Calculated properties

We ran hybrid DFT (HSE06) on F on O's site next to Hf on Al's site in alpha-Al2O3 (space group R-3c) (in its lowest form at each charge) (remark: not checked against measurements) and found that its lowest eigenvalue of the elastic dipole tensor in charge state 0 (positive for lattice expansion) is 22.4 eV, its second-largest principal component of the elastic dipole tensor for charge state 0 (positive if the defect expands the lattice) is 31.6 eV and its largest eigenvalue of the defect force-dipole tensor at charge 0 (positive when the defect expands the lattice) is 34.3 eV.

When a zinc dopant on an aluminum site neighboring an aluminum vacancy defect in 2H-AlN (net spin moment: 3 μB for charge -1, 2 μB for charge -2) is calculated with hybrid DFT (HSE06) (remark: the spin is unsure; the pair isn't bound at some charges), the mass-weighted displacement ΔQ between charge states -1 and -2 is 1.05 amu^½ Å and the maximum atomic displacement between charge states -1 and -2 is 0.11 Å.

When an O atom (bonded to 3 In and 1 Zn; 2.33 Å from the defect) at an O vacancy (charge +2; the missing O was bonded to 3 In and 1 Ga; nearest metals In at 2.2 Å, In at 2.3 Å, Ga at 2.4 Å, In at 2.5 Å and In at 3.3 Å) in amorphous In-Ga-Zn oxide (In:Ga:Zn = 2:1:1) is calculated with DFT (r2SCAN) (remark: such values missed their lab check; a learned potential made the glass), the nuclear quadrupole coupling constant C_Q of ¹⁷O is -3.09 MHz and the quadrupole asymmetry parameter η is 0.43.

We ran DFT (r2SCAN) on wurtzite Al0.75Sc0.25N with C on 2.08% of the anion sites and O on 2.08% of the anion sites (stress-free, one quasi-random Al36Sc12CN46O cell, uniform polarization reversal through the layered hexagonal structure) (remark: not checked against measurements) and found that its energy barrier for polarization reversal is 124.7 meV per formula unit, its energy difference between the reversed and initial states at fixed dopant positions is 6.2 meV per formula unit and its P_s = ΔP/2 along the c axis is 113.5 μC cm⁻².

We ran rev-vdW-DF2 on an ordered monolayer of the carboxylic acid C12H25NO2 (R-COOH → RCOO* + ½ H2, R = 11-aminoundecyl) on pristine Mo(110) (molecules packed at 4.77 per nm², 1 to a cell) (remark: this kind of calculation missed its lab check; such tilts were far too large; a carboxylate has bent over, and binds through its carbon too) and found that its tail tilt angle θ from the surface normal is 35 deg.

When a SH-treated Ga dangling bond (N3 back-bonded) near the SiO2/Al0.25Ga0.75N interface on the polar faces (0.6 Å deep in Al0.25Ga0.75N, measured from interface 1, its cation face (0001) adjoining SiO2) is calculated with TASK (remark: one site in one model; a lower structure may be missing; the passivant also bonds to other atoms; the passivant doesn't stay bonded at the defect; the defect moves or rebonds away from this site; a nearby site is lower; a lower state of another sort isn't counted; its depth differs with its charge; the same calculation in HSE06 missed its lab check), the energy of the +1/0 transition level relative to the valence-band edge of Al0.25Ga0.75N is 1.03 eV.

We ran r²SCAN + harmonic transition-state theory on migration of the oxygen interstitial in Mo2C (space group Pbcn, no. 60) (along [100], the slowest diffusion direction) (remark: not checked against measurements; the lowest interstitial has a host atom off its site, which may take a high barrier to reach; in the undisturbed crystal it would dissolve less, bind to vacancies more strongly and perhaps move faster; most of the impurity would be trapped at vacancies, so a measured diffusivity would be lower; reaching this path from the most stable site may cost more) and found that its base-10 logarithm of the diffusivity D (m²/s) at 100 °C is -33.3, its base-10 logarithm of the diffusivity D (m²/s) at 400 °C is -21.2, its base-10 logarithm of the diffusivity D (m²/s) at 800 °C is -15.6, its apparent activation energy of the diffusion coefficient at 400 °C is 2.00 eV and its base-10 logarithm of the Arrhenius prefactor for diffusion in m²/s at 400 °C is -6.2.

We ran DFT (r2SCAN) on a boron dopant on a silicon site neighboring a chlorine dopant on a carbon site in 4H-SiC (4H host, complex of charge 0 spanning the C site (4 Si atoms 1.88–1.90 Å away) and the Si site (4 C atoms 1.88–1.89 Å away)) (remark: such values missed their lab check; the frozen core may make Si's shifts 10 to 20% too large) and found that its initial-state Si 2p core-level binding-energy shift relative to the perfect crystal (single atom 2.8 Å from the defect center, lower value of the 2 inequivalent sites at that distance) is 0.92 eV, its Si 2p BE shift vs. defect-free bulk in the initial-state approximation (single atom 2.8 Å from the defect centre, higher-valued of 2 environments at this distance) is 0.98 eV, its mean Si 2p BE shift vs. defect-free bulk in the initial-state approximation (2 atoms 3.1 Å from the defect centre, lower-valued of 2 groups at this distance) is -0.08 eV, its initial-state ΔE_B(Si 2p) w.r.t. perfect crystal (avg. of 3 atoms at r = 3.1 Å from defect center, higher-valued of 2 site types at this r) is 0.16 eV, its initial-state ΔBE(Si 2p) vs. defect-free crystal (single atom at r = 3.2 Å from defect center) is -0.70 eV and its mean Si 2p BE shift vs. defect-free bulk in the initial-state approximation (2 atoms 3.7 Å from the defect centre, lower-valued of 2 groups at this distance) is -0.07 eV.

We ran r²SCAN on r²SCAN+rVV10 geometries on an F atom (in F5W; bonded to W; F-W 1.86 Å) of reacted WF6 (split into F5W (on Ga and O) and F (on Ga)) on clean (010) surface of β-Ga2O3 (coverage 0.73 × 10¹⁴ cm⁻²) (remark: the surface is metastable, as it has a lower form; other products may be lower; less sure, as electrons probably drifted into a level that the hole pulls down) and found that its Bader charge on F in the core-hole state, including the charge of the hole is 0.06 e and its adsorbate Bader electron gain in the core-hole state (overstates charge transfer) is 0.33.

When the elementary step SiHCl3* → SiCl3* + H* on the Si termination of Mo3Si(110) at 11.8 nm⁻² N precoverage (slab area 1.35 × 10⁻¹⁴ cm² per cell) is calculated with harmonic transition-state theory on optB88-vdW//rev-vdW-DF2 (remark: the same calculation in rev-vdW-DF2 missed its lab check on clean surfaces' barriers; the layer has a lower arrangement that the search missed; the surface itself rearranges; counts from the reactant's rearranged layer; may include a further rebuilding of the surface), the log10 γ (reaction probability per gas-phase collision with the surface, no blocking by the layer, 300 °C) is -3.4.

When an O atom (bonded to 4 In; 3.43 Å from the defect) at interstitial H (charge +1; as a hydroxyl; nearest metals In at 2.5 Å, In at 2.6 Å, In at 2.6 Å, In at 3.0 Å and In at 3.4 Å) in amorphous In2O3 is calculated with HSE06 on r²SCAN geometries (remark: such values missed their lab check; a learned potential made the glass), the nuclear quadrupole coupling constant C_Q of ¹⁷O is 1.26 MHz.

When an In atom (bonded to 6 O; to 7 O without the defect; 2.74 Å from the defect) at an O vacancy holding one H (charge +1; as H on metal; the missing O was bonded to 4 In; nearest metals In at 2.2 Å, In at 2.4 Å, In at 2.6 Å, In at 2.7 Å and Ga at 2.9 Å) in amorphous In-Ga-O with In:Ga = 3:1 is calculated with HSE06 on r²SCAN geometries (remark: such values missed their lab check, which had only other elements; a learned potential made the glass), the nuclear quadrupole interaction constant C_Q(¹¹⁵In) is 174 MHz.

We ran r²SCAN+rVV10 on the band of the torsion of OH bonded to Hf (mixed with the skeletal bend at Hf bonded to Cl and four O; the lower in wavenumber of 2 such; one mode per cell) at the reacting site before the step O-HfCl(OH)2* + H2O → O-Hf(OH)3* + HCl (earlier: HfCl4 binds at O-H and loses Cl as HCl, then H2O replaces the grafted group's Cl with OH, releasing HCl (twice)) on hydroxylated α-cristobalite SiO2(101) (single silanols, 4.9 OH/nm²) (computational cell 1.6 nm² in area) (remark: such values missed their lab check in r2SCAN+rVV10; less sure, as it couples to atoms that were held) and found that its harmonic vibrational frequency is 315 cm⁻¹ and its ν̃_harm with H replaced by ²H is 281 cm⁻¹.

When an ordered monolayer of the phosphonic acid C12H24F3O3P (R-PO(OH)2 → RPO3H* + ½ H2, R = 12,12,12-trifluorododecyl) on bare NiAl(110) (3.46 molecules per nm², 2 per cell) is calculated with BEEF-vdW on rev-vdW-DF2 geometries (remark: not checked against measurements), the energy of reaction per attached molecule starting from the unfunctionalised substrate and the gas (negative if downhill) is -2.93 eV and the work function of the surface without the monolayer is 4.91 eV.

We ran r²SCAN ΔSCF on r²SCAN+rVV10 geometries on a surface F atom (bonded to Ga, and to Hf of the adsorbate; 0.2 Å above the adsorbate-free surface's top heavy atom; one of 2 alike) beside reacted Hf(NMe2)4 (turned into C8H25HfN4 (with H from the slab, on F)) on GaN(10-10), with one F on each top Ga and one H on each top N (coverage 1.01 × 10¹⁴ cm⁻²) (remark: its lab check passed, but had no case like this; other products may be lower) and found that its F 1s BE (vs. E_vac of the adsorbate-free surface, one-point calibration to experiment) is 691.88 eV.

When the reaction C3H7* → H* + C3H6(g) (β-hydride elimination; the group's β H atom goes to the Si atom that bore the alkyl) at the two atoms of one dimer (Si-C3H7 and Si-H) on otherwise saturated H/Si(001)-(2×1) surface (simulation box cross-sectional area: 2.36 nm2) is calculated with HSE06-D3(BJ)//r²SCAN+rVV10 (remark: not checked against measurements), the barrier height ΔE‡ is 3.31 eV and the reverse barrier from the adsorbed products is 1.85 eV.

When the etch step CHF3(g) → CHF2 (on 1 O) + F (on 1 W) (CHF3 breaking its C-F bond) on bare monoclinic WO3(001) (1.08 nm² cell) is calculated with transition-state theory on RPBE//r²SCAN+rVV10 (remark: not checked against measurements; a lower path may exist), the log10 of the rate of passing over the activation barrier in s⁻¹ per available site, gas reactant at 1 Torr, 25 °C is -35.9, the log10 of the rate of passing over the activation barrier in s⁻¹ per available site, gas reactant at 1 Torr, 250 °C is -20.0 and the log10 of the rate of passing over the activation barrier in s⁻¹ per available site, gas reactant at 1 Torr, 600 °C is -11.4.

When an isolated Co adatom at the A step of stepped Ir(111) (square microfacet) is calculated with transition-state theory on RPBE with r²SCAN+rVV10's prefactor (remark: the same calculation in r2SCAN+rVV10 missed its lab check on barriers; the prefactor is assumed, and may be tenfold off), the exchange-mediated step-descent rate per path, 25 °C is 0.019 s⁻¹, the exchange-mediated step-descent rate per path, 100 °C is 13 s⁻¹, the exchange-mediated step-descent rate per path, 250 °C is 22000 s⁻¹ and the exchange-mediated step-descent rate per path, 400 °C is 1.4e+06 s⁻¹.

When a (110) superlattice of perovskite BaTiO3 and BaZrO3 (2 and 2 cation planes in turn, stress-free, space group Pma2) is calculated with DFT-LDA (remark: not checked against measurements), the calculated energy band gap is 2.33 eV.

We ran LAK ΔSCF on r²SCAN geometries on an O atom (neighbours Ga at 1.82 Å (which has 4 O), Zn at 1.91 Å (5 O), Zn at 1.91 Å (4 O); 3.08 Å from the defect) at an O vacancy holding two H (charge 0; as two H on metals; the missing O was bonded to 1 Ga and 3 Zn; nearest metals Zn at 2.0 Å, Ga at 2.2 Å, Zn at 2.3 Å, Zn at 2.3 Å and Ga at 3.3 Å) in amorphous Ga-Zn-O with Ga:Zn = 1:2 (remark: not checked against measurements; a learned potential made the glass) and found that its O 1s BE shift vs. mean O BE of the defect-free film is -0.24 eV.

We ran DFT (r2SCAN) on a chromium dopant on a zirconium site in baddeleyite (ZrO2) (defect charge of +2) (remark: such values missed their lab check, which had only other elements; metastable, as the same atoms form a lower defect; the ground state's spin is unsure) and found that its initial-state ΔBE(Zr 3d) vs. defect-free crystal (single atom at r = 4.2 Å from defect center) is 0.27 eV.

We ran HSE06 (relaxed in HSE06) + transition-state theory with r²SCAN prefactors on interstitial H in amorphous InGaZnO4 (remark: a learned potential made the glass; the activation energy is too high, to judge by measurements) and found that its sample-to-sample standard deviation of the diffusion activation energy, charge +1, 100–400 °C is 0.17 eV.

We ran r²SCAN ΔSCF on r²SCAN+rVV10 geometries on a C atom (bonded to 2 H and 2 C; one of 2 alike) of intact adsorbed Ru(EtCp)2 on a-HfO2 (6.7 F/nm²) (coverage 0.84 × 10¹⁴ cm⁻²) (remark: not checked against measurements; one small patch, and a learned potential made the glass; the surface is metastable, as it has a lower form) and found that its core-level C 1s binding-energy shift (relative to C bonded to 2 H and 2 C in gaseous Ru(EtCp)2) is -0.21 eV, its initial-state part of the C 1s shift (relative to C bonded to 2 H and 2 C in gaseous Ru(EtCp)2) is 0.74 eV and its final-state (screening) part of the C 1s shift (relative to C bonded to 2 H and 2 C in gaseous Ru(EtCp)2) is -0.95 eV.

We ran DFT (r2SCAN) on a Ga atom (bonded to 4 O; 3.07 Å from the defect) at an O vacancy with one H 2.1 Å away (charge -1; as H on metal; the missing O was bonded to 2 Ga and 1 Zn; the metals nearest to the vacant site are Ga at 1.4 Å, Ga at 1.4 Å, Zn at 2.1 Å, In at 3.1 Å and Zn at 3.1 Å) in amorphous In-Ga-Zn oxide (In:Ga:Zn = 1:1:2) (remark: such values missed their lab check; a learned potential made the glass; metals trap two of the electrons, and in HSE06 such forms are almost never as stable as charge +1; the sign means little, as η is near 1) and found that its C_Q (e²qQ/h) of ⁷¹Ga is 12.7 MHz and its quadrupole asymmetry parameter η is 0.99.